* monoclinic ZrO2(-111) hydroxylated to 4.5 bridged OH groups/nm², surface Zr atom (bonded to 6 O, and to N of the adsorbate; 1.3 Å below the adsorbate-free surface's top heavy atom) beside intact adsorbed benzotriazole, θ = 0.75 nm⁻²: r2SCAN+rVV10 (remark: at best metastable, as a reacted form is lower; a bond of the surface opens) shortest Zr–O bond 2.04 angstrom, longest Zr–O bond length 2.22 angstrom, d(Zr–N_ads) 2.40 angstrom